Calculated properties

SCAN predicts that Sr2AlTaO6 (P4/mmm, no. 123) (+1% equibiaxial strain in (001)) has a harmonic mean of the directional hole effective masses of 1.290 m_e.

DFT-PBEsol gives monoclinic HfO2 (-0.75% equibiaxial strain in (001)) (remark: doubtful) a harmonic mean of the directional hole effective masses of 2.671 m_e.

rev-vdW-DF2 predicts that NbOCl3 (P-421m) (+3.6% uniaxial strain along [100], other dimensions held) (remark: doubtful) has a harmonic mean of the directional hole effective masses of 2.950 m_e.

DFT-PBE predicts that ordered PbTi0.5Hf0.5O3 (Amm2, no. 38) (under 6 GPa) has a harmonic mean of the directional hole effective masses of 0.506 m_e.

DFT-r2SCAN predicts that CsSb2Se4 (P-1) (+1% biaxial strain in the (001) plane) has a harmonic mean of the directional hole effective masses of 0.602 m_e.

DFT (LDA) predicts that K2LiVS4 (Fddd, no. 70) ((001) in-plane biaxial strain of +2%, no out-of-plane cell relaxation) has a harmonic mean of the directional hole effective masses of 1.967 m_e, an elastic strain energy of 3.032 meV/atom and an average in-plane stress (σ_xx + σ_yy)/2 (tensile > 0) of 0.997 GPa.

PW91 predicts that a freestanding sheet of MoSe2 (+1.2% in-plane uniaxial strain perpendicular to the shortest lattice vector) has a harmonic mean of the directional hole effective masses of 0.651 m_e.

DFT-PBEsol predicts that HfSnO4 (P21212, no. 18) (remark: doubtful) has a harmonic mean of the directional hole effective masses of 2.463 m_e.